First-principles data

Task: estimate the DFT (r2SCAN) result for ordered Sr₀.₅Ca₀.₅Te [P4/mmm].
Answer: elastic Debye temperature 232.4 K

Task: estimate the DFT (r2SCAN) result for zinc silicon nitride (ZnSiN₂) [R3m].
Answer: elastic Debye temperature 690.6 K

Q: What does r2SCAN+rVV10 give for ordered Sc₀.₇₅Al₀.₂₅N [Pmmm]?
A: The elastic Debye temperature is 945.5 K.

Q: What does MACE-MPA-0 (machine-learned potential) give for Ge2 O6 Ti1 Zr1 [R3m]?
A: The elastic Debye temperature is 357.8 K.

Q: What does PET-OMAD-S (machine-learned potential) give for Al1 Ga1 In1 P3 [Imm2]?
A: The elastic Debye temperature is 364.8 K.

Q: What does MACE-MPA-0 (machine-learned potential) give for Al1 Ga5 N6 [Cm]?
A: The elastic Debye temperature is 628.5 K.

Task: estimate the DFT (r2SCAN) result for Cd2 S1 Se2 Zn1 [I4̄m2].
Answer: elastic Debye temperature 221.4 K

Q: What does DFT (PBE) give for Al1 N4 Sc1 Y2 [P4̄2m]?
A: The elastic Debye temperature is 407.7 K.